We ran r²SCAN on Ca2PtAu (space group P4/mmm) and found that its e-ph resistivity at 300 K (I ∥ ab) is 11.33 μΩ·cm, its phonon-limited resistivity along the c axis at 300 K is 12.10 μΩ·cm, its electron-phonon coupling constant λ is 0.303 and its electronic MFP λ$_e$ (T = 300 K) is 12.27 nm.
We ran GGA-PBEsol on Zn$_2$Al$_7$ (space group P$\bar{3}$1m, trigonal) (remark: doubtful) and found that its e-ph resistivity at 300 K (I ∥ ab) is 3.887 μΩ·cm and its electron-phonon coupling constant λ is 0.468.
When trigonal BaSi$_2$ (under biaxial strain of +1.5% in the (0001) plane, other dimensions fixed) is calculated with r²SCAN, the e-ph resistivity at 300 K (I ∥ ab) is 30.51 μΩ·cm, the phonon-limited resistivity along the c axis at 300 K is 56.76 μΩ·cm, the electron-phonon coupling constant λ is 0.358 and the electronic MFP λ$_e$ (T = 300 K) is 8.650 nm.
We ran r²SCAN on TaAuCu (space group P-6m2) and found that its e-ph resistivity at 300 K (I ∥ ab) is 37.69 μΩ·cm, its phonon-limited resistivity along the c axis at 300 K is 6.992 μΩ·cm, its electron-phonon coupling constant λ is 0.305 and its electronic MFP λ$_e$ (T = 300 K) is 9.452 nm.
We ran r²SCAN on AuSb (space group P6$_3$/mmc, hexagonal) (remark: doubtful: two programs disagree under PBEsol) and found that its e-ph resistivity at 300 K (I ∥ ab) is 16.80 μΩ·cm, its phonon-limited resistivity along the c axis at 300 K is 16.23 μΩ·cm and its electron-phonon coupling constant λ is 0.812.
We ran r²SCAN on Ti$_2$MoPd (space group P4/mmm, tetragonal) and found that its e-ph resistivity at 300 K (I ∥ ab) is 18.62 μΩ·cm, its phonon-limited resistivity along the c axis at 300 K is 26.97 μΩ·cm, its electron-phonon coupling constant λ is 0.473 and its electronic MFP λ$_e$ (T = 300 K) is 7.506 nm.
We ran r²SCAN on TiNbPt$_6$ (space group P4/mmm, tetragonal) (constrained to the TiNbRu$_6$ lattice) and found that its e-ph resistivity at 300 K (I ∥ ab) is 33.21 μΩ·cm, its phonon-limited resistivity along the c axis at 300 K is 44.11 μΩ·cm, its electron-phonon coupling constant λ is 0.394 and its electronic MFP λ$_e$ (T = 300 K) is 4.648 nm.
We ran r²SCAN on SrMgCd5 (space group I-4m2) and found that its e-ph resistivity at 300 K (I ∥ ab) is 14.47 μΩ·cm, its phonon-limited resistivity along the c axis at 300 K is 12.40 μΩ·cm, its electron-phonon coupling constant λ is 0.305 and its electronic MFP λ$_e$ (T = 300 K) is 13.98 nm.
We ran r²SCAN on TiRhSn (space group P6$_3$/mmc, hexagonal) and found that its e-ph resistivity at 300 K (I ∥ ab) is 41.94 μΩ·cm, its phonon-limited resistivity along the c axis at 300 K is 12.96 μΩ·cm, its electron-phonon coupling constant λ is 0.504 and its electronic MFP λ$_e$ (T = 300 K) is 4.543 nm.
When W$_5$TaN$_6$ (space group P3m1, trigonal) is calculated with GGA-PBEsol (remark: doubtful), the e-ph resistivity at 300 K (I ∥ ab) is 118.3 μΩ·cm, the phonon-limited resistivity along the c axis at 300 K is 173.2 μΩ·cm, the electron-phonon coupling constant λ is 1.972 and the electronic MFP λ$_e$ (T = 300 K) is 0.948 nm.
We ran GGA-PBEsol on ScZn$_3$ (space group P6$_3$/mmc, hexagonal) (constrained to the TiZn$_3$ lattice) and found that its e-ph resistivity at 300 K (I ∥ ab) is 17.32 μΩ·cm, its phonon-limited resistivity along the c axis at 300 K is 16.99 μΩ·cm, its electron-phonon coupling constant λ is 0.322 and its electronic MFP λ$_e$ (T = 300 K) is 7.556 nm.
We ran r²SCAN on Sc3ZnAl3Si2 (space group P-62m) and found that its e-ph resistivity at 300 K (I ∥ ab) is 35.25 μΩ·cm, its phonon-limited resistivity along the c axis at 300 K is 56.06 μΩ·cm, its electron-phonon coupling constant λ is 0.443 and its electronic MFP λ$_e$ (T = 300 K) is 4.811 nm.
We ran GGA-PBEsol on YTe (space group P4/nmm, tetragonal) and found that its e-ph resistivity at 300 K (I ∥ ab) is 23.94 μΩ·cm, its phonon-limited resistivity along the c axis at 300 K is 64.17 μΩ·cm, its electron-phonon coupling constant λ is 0.447 and its electronic MFP λ$_e$ (T = 300 K) is 6.198 nm.
When Ga-III (space group I4/mmm, tetragonal) is calculated with GGA-PBEsol, the e-ph resistivity at 300 K (I ∥ ab) is 7.560 μΩ·cm, the phonon-limited resistivity along the c axis at 300 K is 7.630 μΩ·cm, the electron-phonon coupling constant λ is 1.244 and the electronic MFP λ$_e$ (T = 300 K) is 7.388 nm. In the lab, Ga (Cmce) shows a resistivity of 14.85 μΩ cm (295 K, residual resistivity subtracted), a resistivity of 55.5 μΩ cm (single crystal, along c, at standard temperature) and an electron–phonon coupling constant of 0.42 (by McMillan's formula, from superconducting Tc).
We ran r²SCAN on Ti$_2$Ru$_4$IrAl$_3$ (space group P4mm, tetragonal) and found that its e-ph resistivity at 300 K (I ∥ ab) is 13.15 μΩ·cm, its phonon-limited resistivity along the c axis at 300 K is 21.79 μΩ·cm, its electron-phonon coupling constant λ is 0.366 and its electronic MFP λ$_e$ (T = 300 K) is 9.778 nm.
When TaPtCu (space group P$\bar{6}$m2, hexagonal) is calculated with r²SCAN, the e-ph resistivity at 300 K (I ∥ ab) is 24.85 μΩ·cm, the phonon-limited resistivity along the c axis at 300 K is 18.94 μΩ·cm, the electron-phonon coupling constant λ is 0.652 and the electronic MFP λ$_e$ (T = 300 K) is 4.316 nm.